We ran transition-state theory on PBEsol with r2SCAN+rVV10's prefactor on a lone W adatom at a step of Ir(100) whose edge runs along a close-packed row (remark: the same calculation in r2SCAN+rVV10 missed its lab check on barriers; the adatom is metastable, as it's lower once it enters or rearranges the surface) and found that its single-path rate of adatom descent at the step via the hopping mechanism at 25 °C is 5.6e-26 s⁻¹, its single-path rate of adatom descent at the step via the hopping mechanism at 100 °C is 2.1e-18 s⁻¹, its single-path rate of adatom descent at the step via the hopping mechanism at 250 °C is 8.9e-10 s⁻¹ and its single-path rate of adatom descent at the step via the hopping mechanism at 400 °C is 5.4e-05 s⁻¹. When Zn/Cu(111) (single adatom, B step, triangular microfacet) is calculated with transition-state theory on r2SCAN+rVV10 (remark: this method missed its lab check on barriers), the single-path rate of adatom descent at the step via the hopping mechanism at 25 °C is 3.8e+07 s⁻¹, the single-path rate of adatom descent at the step via the hopping mechanism at 100 °C is 3.4e+08 s⁻¹, the single-path rate of adatom descent at the step via the hopping mechanism at 250 °C is 4.2e+09 s⁻¹ and the single-path rate of adatom descent at the step via the hopping mechanism at 400 °C is 1.7e+10 s⁻¹.